First-principles data

pristine ruthenium (0001) substrate, surface Ru atom (bonded to 9 Ru, and to C of the adsorbate; level with the adsorbate-free surface's top heavy atom; one of 2 alike) beside intact adsorbed Mo(C6H6)2, coverage 0.99 × 10¹⁴ cm⁻² | PBEsol ΔSCF on r²SCAN+rVV10 geometries (remark: its lab check passed, but had no case like this; partly dissociated, with a bond stretched by over 18%; at best metastable, as a reacted form is lower) | BE(Ru 3d5/2) relative to the Fermi edge with single-line experimental calibration: 279.71 eV | ruthenium 3d5/2 core-electron binding energy shift (ΔCEBE) from the same level in the substrate: -0.28 eV